First-principles data

MnSiON (Pca2_1) by r2SCAN => ΔEf -1.11 eV per atom